Calculated properties

When the reaction RhF6* → RhF5* + F* on Rh(111) precovered with 11.9 Al per nm² (1.01 nm² cell) is calculated with harmonic transition-state theory on optB88-vdW//rev-vdW-DF2 (remark: the same calculation in rev-vdW-DF2 missed its lab check on clean surfaces' barriers; it may split as it lands; the search may have missed a lower arrangement of the layer; may be too fast, as any rise to the separated fragments isn't counted; further bonds break past the saddle), the base-10 logarithm of the forward reaction rate constant in s⁻¹ at 200 °C is 12.0, the base-10 logarithm of the forward reaction rate constant in s⁻¹ at 300 °C is 12.0 and the base-10 logarithm of the forward reaction rate constant in s⁻¹ at 400 °C is 12.1. When the surface step CpIr(cod)* + O* → CpIr(cyclo[CH2CH2CHCHCH2CHCHCH])* + OH* on the Ir(100) surface (cod: 1,5-cyclooctadiene) is calculated with harmonic transition-state theory on rev-vdW-DF2 (remark: this method missed its lab check on barriers), the log10 of the forward rate constant in s⁻¹ at 200 °C, per site at unit coverages is -1.8, the log10 of the forward rate constant in s⁻¹ at 300 °C, per site at unit coverages is 0.7 and the log10 of the forward rate constant in s⁻¹ at 400 °C, per site at unit coverages is 2.5.